{"compound": "N2O adsorbed on Si0.5Ge0.5(100)-(2×1), with one H on each dimer atom", "system": "coverage 0.82 per nm², intact", "method": "HSE06-D3//r²SCAN+rVV10", "remark": "not checked against measurements; one random arrangement of the alloy; at best metastable, as a reacted form is lower in r2SCAN+rVV10", "adsorption energy (negative if bound) [eV]": -0.20}
{"compound": "reaction Mo(PhMe)2* → Mo(PhMe)* + PhMe* on Mo(110)", "method": "harmonic transition-state theory on optB88-vdW//rev-vdW-DF2", "remark": "the same calculation in rev-vdW-DF2 missed its lab check on barriers; the path may rise further; only an estimate, as no saddle converged", "log10 of the forward rate constant in s⁻¹ (200 °C)": 0.0, "log10 of the forward rate constant in s⁻¹ (300 °C)": 2.1, "log10 of the forward rate constant in s⁻¹ (400 °C)": 3.5, "log10 of the backward rate constant in s⁻¹ (300 °C, per site at unit coverages)": -25.7, "log10 of the reaction probability per collision from the gas (300 °C)": 0.0}
{"compound": "the aqueous cleavage of the Si-O bond of Si(OSiH3)2(CH3)-OSiH3 (a cluster model of a low-k organosilicate) by water (helped by HF)", "system": "3 further explicit waters, etchant at 1 mol/L, direct path with no adduct", "method": "ωB97M-V/SMD//B3LYP-D4", "remark": "this method missed its lab check; the change with temperature is unreliable", "Gibbs energy barrier at 80 °C (largest rise from the reactants or any minimum reached first) [kJ/mol]": 117.4, "log10 of the Eyring rate per bond in s⁻¹ (80 °C, 1 mol/L of etchant)": -4.5}
{"compound": "Ag in place of one Al atom in the top plane of the Al-terminated RuAl(100) surface", "method": "rev-vdW-DF2", "height of Ag above the clean surface's top atoms [Å]": 0.53, "displacement of Ag from the lattice site [Å]": 0.53, "distance from Ag to the nearest Ru [Å]": 2.78, "distance from Ag to the nearest Al [Å]": 2.98, "Bader charge of Ag [e]": -0.23, "largest displacement of a host atom [Å]": 0.06}
{"compound": "dissociative electron attachment to gas-phase PHBr2 yielding Br⁻ and PHBr", "method": "PBE0-D3(BJ)//ωB97X-D3(BJ)", "remark": "not checked against measurements", "thermochemical threshold energy at 0 K [eV]": -0.58}
{"compound": "(101) surface of α-cristobalite SiO2 with a single-silanol density of 4.9 nm⁻²", "system": "Cl atom (in C3H8ClOSi; bonded to Si) of the adsorbed product of the step O-Si(nPr)Cl2* + H2O → O-Si(nPr)Cl(OH)* + HCl (earlier: Si(nPr)Cl3 binds at O-H and loses Cl as HCl), surface coverage 0.61 nm⁻²", "method": "r²SCAN on r²SCAN+rVV10 geometries", "remark": "the product may have lower forms", "Bader charge of Cl (ground state) [e]": -0.77, "Bader charge of Cl (with the core hole, counting its charge) [e]": 0.02, "adsorbate's gain of Bader electrons with the core hole (which overstates the charge transfer)": 0.10}
{"compound": "amorphous phase of Al2O3", "system": "reaction Al-O + H2O → Al-OH + H-O of one molecule with one Al-O bond, single representative site, originally r(Al–O) = 1.95 Å, 5 O on the target Al, 3 Al on the leaving O, angles to the bond 98°/121°, molecule alongside prior to reaction", "method": "r²SCAN+rVV10", "remark": "a learned potential made the glass; other bonds change too", "Bader charge of the attacked Al [e]": 2.50, "Bader charge of the leaving O [e]": -1.67, "Bader charge of the molecule's O [e]": -1.38, "Bader charge of the transferred H [e]": 0.65}
{"compound": "wurtzite gallium nitride", "space_group": "#186", "system": "Co atom occupying a Ga lattice site", "method": "DFT-HSE06", "remark": "this method missed its lab check on levels", "zero phonon line (electron capture at charge 0) [eV]": 1.75, "relaxation energy (electron capture at charge 0) [eV]": 0.50, "mean phonon energy (electron capture at charge 0) [meV]": 77, "lower bound on the Huang Rhys factor (electron capture at charge 0)": 6.4, "classical barrier to nonradiative capture (electron capture at charge 0) [eV]": 0.79, "emission peak if radiative (electron capture at charge 0) [eV]": 1.25}
{"compound": "NaCl-type MgO with 4 Be substituted for Mg per 16 formula units", "system": "model: one quasi-random cell, film orientation: (001), biaxial strain: -2%, space group: P1", "method": "DFT-PBEsol", "remark": "not checked against measurements", "strain energy relative to the stress-free cell [meV per formula unit]": 11.9, "mean in-plane stress (positive if tensile) [GPa]": -5.4}
{"compound": "tetragonal Ge2 Ni2 Y1", "space_group": "#139", "system": "r2SCAN-relaxed structure", "method": "HSE06 + Boltzmann transport with a constant relaxation time", "remark": "the same calculation in r2SCAN missed its lab check on Hall coefficients for a constant mean free path", "ordinary weak-field Hall coefficient at 295 K (negative if electron-like) (field along a) [×10⁻¹⁰ m³/C]": 1.91, "ordinary weak-field Hall coefficient at 295 K (negative if electron-like) (field along c) [×10⁻¹⁰ m³/C]": -0.985, "ordinary weak-field Hall coefficient at 295 K (negative if electron-like) (averaged over directions) [×10⁻¹⁰ m³/C]": 0.948}
{"compound": "a free-standing (001) film of 6 cation layers cut from monoclinic (P21/c) HfO2", "system": "with 2 HCl taken up on each face per 26 Å² cell", "method": "HSE06 on r²SCAN+rVV10 geometries", "remark": "not checked against measurements; sensitive to the arrangement of H; the k-mesh can miss a band edge", "electron affinity (from the bulk band edge, mean of both faces) [eV]": 4.04}
{"compound": "bare Ru(0001) slab", "system": "tricarbonyl(2,3-dimethylbutadiene)ruthenium adsorbed on a full inhibitor layer of bis(dimethylamino)dimethylsilane (bound by SiMe2(NMe2)2 → SiC6H17N2* + ½ H2; 1.9 per nm²), less one molecule per cell,, 1.57 nm² periodic slab, gas held at 10 Pa", "method": "transition-state theory on rev-vdW-DF2//r²SCAN+rVV10", "remark": "not checked against measurements; with estimated vibrations", "log10 of the equilibrium fractional coverage by the intact molecule, ignoring reactions (250 °C)": 0.0}
{"compound": "a-InGaZnO4 (cooling rate 270 K/ps)", "system": "O atom (bonded to 1 In and 2 Ga; 3.75 Å from the defect) at an O vacancy holding one H (charge -1; as H on metal; the missing O was bonded to 2 In and 1 Ga; nearest metals Ga at 1.6 Å, In at 2.1 Å, In at 2.7 Å, Ga at 3.5 Å and Ga at 3.6 Å)", "method": "LAK on r²SCAN geometries", "remark": "such values missed their lab check; a learned potential made the glass; it may ionize in a larger cell; metals trap two of the electrons, and in HSE06 such forms are almost never as stable as charge +1", "quadrupole coupling C_Q of ¹⁷O [MHz]": 4.07}
{"compound": "isolated Ru adatom on one Nb layer pseudomorphic with W(110)", "method": "DFT-PBEsol", "remark": "the same calculation in r2SCAN+rVV10 missed its lab check on metal adatoms; the added element's arrangement is assumed", "adsorption energy from the free atom (negative if bound) [eV]": -7.203}
{"compound": "gaseous Rh(SiH3)(CO)2", "system": "name: dicarbonyl(silyl)rhodium", "method": "CCSD(T)//ωB97X-D3(BJ)", "remark": "not checked against measurements", "vertical ionization energy [eV]": 8.23, "adiabatic ionization energy [eV]": 7.97, "vertical electron affinity [eV]": 1.25, "adiabatic electron affinity [eV]": 1.57, "anion vertical detachment energy [eV]": 1.76}
{"compound": "inward diffusion of H at the Si-terminated tetragonal MoSi2(112) surface", "system": "the most weakly bound atom of an adsorbed layer of 9.7 H atoms/nm² (8 per cell), with the others left on the surface, from its most stable site up to 2.15 Å deep to that 2.15 to 4.3 Å deep, no tunneling", "method": "r²SCAN+rVV10 + harmonic transition-state theory on rescaled rev-vdW-DF2 geometries and vibrations", "remark": "not checked against measurements", "log10 of the rate constant in s⁻¹ (200 °C)": 9.9, "log10 of the rate constant in s⁻¹ (300 °C)": 10.5, "log10 of the rate constant in s⁻¹ (400 °C)": 10.9}